Crystal & Space group & System & Method & Computed band gap [eV] & expt. \\
\hline
Sr2GeAl7 & P-4m2 & - & HSE06 hybrid DFT & 0.00 & - \\
CaYC$_{4}$ & Cmmm & ε = +3% along [001], all other strain components zero & HSE06 hybrid DFT & 0.00 & - \\
layered LiMoO$_{2}$ & R-3m & at 6 GPa & HSE06 hybrid DFT & 0.00 & - \\
NbRuSi & P4/nmm & - & DFT-LDA & 0.00 & NbRuSi (TiFeSi type, oI36, Ima2): band gap 0 eV (a metal, no gap) \\
Nb2Mo3 & R-3m & at 2 GPa & HSE06 hybrid DFT & 0.00 & - \\
Ta2Ti2GeSi & P4mm & +2.25% shear strain between [110] and [001] & r²SCAN+SOC & 0.00 & - \\
V$_{3}$PdN & Pm-3m & - & HSE06 hybrid DFT & 0.00 & - \\
Ga$_{2}$Al$_{2}$PAs$_{3}$ & Fmm2 & biaxially strained by +1.5% in the (001) plane, cell otherwise fixed & DFT (PBEsol) & 1.06 & - \\